Calculated properties

| compound | space group | theory | result |
|---|---|---|---|
| Ca3MgAl8 | R3m | r2SCAN meta-GGA | calculated bandgap energy 0.00 eV |
| YIrGa | Pnma | r2SCAN meta-GGA | N(EF) including spin-orbit coupling 0.55 per eV per atom |
| NaCa2PuO6 | P21/c | r2SCAN meta-GGA | enthalpy of formation -2.79 eV atom⁻¹ |
| Nb2Pt9Zn | P4/mmm | r2SCAN meta-GGA | unsigned quadrupole coupling constant (QCC) of Zn 3.40 MHz; position of the highest-frequency peak in the zinc NQR spectrum 1.02 MHz |
| Tl2Ti4O9 | C2/m | r2SCAN meta-GGA | energy separation between the two highest valence bands 0.08 eV |
| Sc6SnAs2Te3 | C2/m | r2SCAN meta-GGA | free-carrier plasma frequency 3.14 eV; root mean square (RMS) electron velocity on the Fermi surface 4.61 ×10⁵ m/s; electrical resistivity times electron MFP 24.2 ×10⁻¹⁶ Ω m²; minimum plasma frequency 2.44 eV; largest intraband plasma frequency 3.59 eV; product of resistivity and electron mean free path along the most favourable axis 18.8 ×10⁻¹⁶ Ω m² |
| HfCuZn2 | Cmcm | r2SCAN meta-GGA | width of the hyperbolic frequency range 0.00 eV; average interband dielectric loss factor ε″ over the 800–2500 nm band 32 |
| C9H18N2O3S | P-1 | r2SCAN+rVV10 | C 2p orbital occupancy per atom 3.0; centre of gravity of the occupied C 2p states with respect to the top of the valence band -4.54 eV; H 1s orbital occupancy per atom 0.7; centre of gravity of the occupied H 1s states with respect to the top of the valence band -4.99 eV; O 2p orbital occupancy per atom 4.9; centre of gravity of the occupied O 2p states with respect to the top of the valence band -2.26 eV |